Simulation summary

O loss from adsorbed HCOOH to give CHOH* and O* on Rh(111) after preadsorption of 1.9 C5H5 per nm², surface cell area 1.57 nm² by rev-vdW-DF2 (remark: this method missed its lab check on clean surfaces' barriers; an adsorbed state may be short-lived) -> activation barrier relative to the adsorbed reactant 0.89 eV
the reaction HCHO* → CH2* + O* on Ru(0001) precovered with 0.6 cymene per nm², 1.59 nm² cell, cymene: p-cymene by rev-vdW-DF2 (remark: this method missed its lab check on clean surfaces' barriers) -> activation barrier relative to the adsorbed reactant 0.94 eV, activation energy of the reverse reaction from the separately adsorbed products 2.05 eV
CO loss from Ir(CH$_{2}$CHCH$_{2}$)(CO)$_{3}$* to give Ir(CH$_{2}$CHCH$_{2}$)(CO)$_{2}$* and CO* on Ir(211) with a pre-existing adlayer of 7.7 CO per nm², surface cell area 1.82 nm² by optB88-vdW//rev-vdW-DF2 (remark: the same calculation in rev-vdW-DF2 missed its lab check on clean surfaces' barriers; an adsorbed state may be short-lived; it may split as it lands) -> activation barrier relative to the adsorbed reactant 0.06 eV
loss of one H atom from adsorbed CH$_{3}$CHCH to the surface, forming CH$_{3}$CCH* and H*, on Al-terminated Ni$_{2}$Al$_{3}$(10-11) by RPBE//rev-vdW-DF2 -> activation barrier relative to the adsorbed reactant 0.55 eV
reaction MoH2Cp2* → MoH2(Cp)* + (Cp)* on Mo(110) precovered with 1.7 (Cp) per nm², surface cell area 1.75 nm² by optB88-vdW//rev-vdW-DF2 (remark: the same calculation in rev-vdW-DF2 missed its lab check on clean surfaces' barriers; an adsorbate's ring lies on the surface, and has nearly left its metal) -> activation barrier relative to the adsorbed reactant 0.27 eV
reaction Cu(hfac)(cod)* → Cu(cyclo[CH2CH2CHCHCH2CHCHCH])(hfac)* + H* on Al-terminated θ-CuAl2(001) precovered with 13.7 H per nm², 1.83 nm² cell, cod: 1,5-cyclooctadiene, hfac: hexafluoroacetylacetonate by optB88-vdW//rev-vdW-DF2 (remark: the same calculation in rev-vdW-DF2 missed its lab check on clean surfaces' barriers; the surface itself rearranges; the layer rearranges into a higher form than its reference, and a lower one may exist; an adsorbed state may be short-lived; it may split as it lands; may include a further rebuilding of the surface) -> activation barrier relative to the adsorbed reactant 1.90 eV
reaction SiH$_{3}$CH$_{3}$* → CH$_{3}$* + SiH$_{3}$* on Si-terminated CoSi$_{2}$(111) precovered with 3.6 CO per nm², surface cell area 1.12 nm² by optB88-vdW//rev-vdW-DF2 (remark: the same calculation in rev-vdW-DF2 missed its lab check on clean surfaces' barriers) -> activation barrier relative to the adsorbed reactant 1.77 eV, activation energy of the reverse reaction from the separately adsorbed products 2.13 eV, transition-state energy relative to the gas-phase reactant 1.31 eV, change in apparent activation energy relative to the clean surface, both measured from the gas phase -0.15 eV
Al(CH$_{3}$)$_{2}$Cl* → Al(CH$_{3}$)Cl* + CH$_{3}$* on the (110) face of NiAl, Al/Ni-terminated, with 1.2 iPr-amd nm⁻² preadsorbed, 1.64 nm² cell, iPr-amd: N,N'-diisopropylacetamidinate by optB88-vdW//rev-vdW-DF2 (remark: the same calculation in rev-vdW-DF2 missed its lab check on clean surfaces' barriers; the barrier may be too high, as the path starts above the reactants' lowest state; the saddle has no imaginary mode on a rigid slab) -> activation barrier relative to the adsorbed reactant 0.54 eV, transition-state energy relative to the gas-phase reactant -0.41 eV
the reaction Hf(NH2)Br3* → Hf(NH2)Br2* + Br* on Hf/N-terminated HfN(100) by RPBE//rev-vdW-DF2 -> activation barrier relative to the adsorbed reactant 0.86 eV
surface reaction AlH$_{2}$(CH$_{3}$O)* → AlH$_{2}$* + CH$_{3}$O* over Al-terminated D0_23-ZrAl$_{3}$(110) by RPBE//rev-vdW-DF2 -> activation barrier relative to the adsorbed reactant 0.72 eV, transition-state energy relative to the gas-phase reactant -1.15 eV
Cl transfer to the surface (SiCl$_{2}$* → SiCl* + Cl*) on the Si-terminated Mo$_{3}$Si(110) slab with a preadsorbed C layer of 8.9 atoms nm⁻², surface cell area 1.35 nm² by optB88-vdW//rev-vdW-DF2 (remark: the same calculation in rev-vdW-DF2 missed its lab check on clean surfaces' barriers; the surface itself rearranges; an adsorbed state may be short-lived; the saddle has no imaginary mode on a rigid slab; may include a further rebuilding of the surface) -> activation barrier relative to the adsorbed reactant 0.39 eV
reaction SiH$_{2}$Cl$_{2}$* → SiH$_{2}$Cl* + Cl* on Si-terminated TaSi$_{2}$(10-12) precovered with 9.2 Cl per nm², surface cell area 1.53 nm² by r2SCAN+rVV10//rev-vdW-DF2 (remark: the same calculation in rev-vdW-DF2 missed its lab check on clean surfaces' barriers; the surface itself rearranges; the layer rearranges into a lower form than its reference; it may split as it lands; the layer has a lower arrangement that the search missed; counts from the reactant's rearranged layer; the top may be too high, as its layer is in a higher form than the reactant's; may include a further rebuilding of the surface; the layer is metastable; only an estimate, as no saddle converged) -> activation barrier relative to the adsorbed reactant 2.97 eV
reaction Cu(acac)* → Cu(CH3C(O)CHC(CH2)O)* + H* on Al/Cu-terminated η2-CuAl(001) (axes b < c < a), acac: acetylacetonate by rev-vdW-DF2 (remark: this method missed its lab check) -> activation barrier relative to the adsorbed reactant 1.03 eV
the reaction SiHCl3* → SiHCl2* + Cl* on Ni/Si-terminated NiSi(111) precovered with 2.6 PF3 per nm², 1.16 nm² cell by rev-vdW-DF2 (remark: this method missed its lab check on clean surfaces' barriers; the layer rearranges into a higher form than its reference, and a lower one may exist; the saddle is mainly another motion than the bond's breaking) -> activation barrier relative to the adsorbed reactant 0.66 eV, activation energy of the reverse reaction from the separately adsorbed products 2.03 eV, transition-state energy relative to the gas-phase reactant 0.30 eV
MoOCl$_{4}$(a) → MoCl$_{4}$(a) + O(a) on Si-terminated t-MoSi$_{2}$(112) predosed to a coverage of 7.3 H atoms/nm², surface cell area 1.24 nm² by r2SCAN+rVV10//rev-vdW-DF2 (remark: the same calculation in rev-vdW-DF2 missed its lab check on clean surfaces' barriers; the layer rearranges into a higher form than its reference, and a lower one may exist; the barrier may be too high, as the path starts above the reactants' lowest state; the surface itself rearranges) -> activation barrier relative to the adsorbed reactant 1.01 eV